DFT results

Q: What does r2SCAN give for Ni substituting for Al at the Σ3 (112)[1-10] symmetric tilt grain boundary in CsCl-type NiAl (4.98 solutes per nm² of boundary) (remark: the solute changed the boundary's structure)?
A: The shortest Ni-Al distance is 2.39 Å, the shortest Ni-Ni distance is 2.47 Å, the Bader charge of the Ni solute is -0.73 e and the expansion normal to the boundary, relative to the clean one is -0.13 Å.

Q: What does r2SCAN give for Ni substituting for Ru at the Σ5 (310)[001] symmetric tilt grain boundary in CsCl-type RuAl (3.55 solute atoms per nm²) (remark: the solute's site lies off the boundary plane)?
A: The shortest Ni-Al distance is 2.51 Å, the shortest Ni-Ru distance is 2.93 Å, the shortest Ni-Ni distance is 2.98 Å, the Bader charge of the Ni solute is -1.12 e and the expansion normal to the boundary, relative to the clean one is 0.00 Å.

Task: estimate the r2SCAN result for Ni substituting for Sc at the Σ5 (210)[001] symmetric tilt grain boundary in L12 Al3Sc (2.68 solutes per nm² of boundary).
Answer: shortest Ni-Al distance 2.50 Å, shortest Ni-Sc distance 2.75 Å and expansion normal to the boundary, relative to the clean one -0.15 Å